freestanding (111)-oriented Hf₀.₅Zr₀.₅O₂ thin film 10 cation layers thick, cut from the ferroelectric orthorhombic Pca2_1 phase, polarization along the c axis, alternating Hf/Zr layers, OH⁻ added to the positive side and H⁺ to the negative side, 1 of each per 45 Å² surface cell | r²SCAN+rVV10 (remark: not checked against measurements) | cation layer 1–2 spacing (numbering from the +P face): 2.960 angstrom | cation layer 2–3 spacing (numbering from the +P face): 2.942 angstrom | cation layer 3–4 spacing (numbering from the +P face): 2.947 angstrom | cation layer 4–5 spacing (numbering from the +P face): 2.948 angstrom | cation layer 5–6 spacing (numbering from the +P face): 2.947 angstrom | cation layer 6–7 spacing (numbering from the +P face): 2.948 angstrom
free-standing (110) film of 10 cation layers cut from zinc blende (F-43m) ZnO, 3 H₂O adsorbed per side per 58 Å², (2×2) surface unit cell, indices of the 4.5 × 4.5 × 4.5 Å bulk cell | r²SCAN+rVV10 (remark: not checked against measurements) | cation sublattice layer spacing L1–L2 (L1 at the surface, both faces averaged): 1.762 angstrom | cation sublattice layer spacing L2–L3 (L1 at the surface, both faces averaged): 1.550 angstrom | cation sublattice layer spacing L3–L4 (L1 at the surface, both faces averaged): 1.631 angstrom | cation sublattice layer spacing L4–L5 (L1 at the surface, both faces averaged): 1.591 angstrom | cation sublattice layer spacing L5–L6 (L1 at the surface, both faces averaged): 1.620 angstrom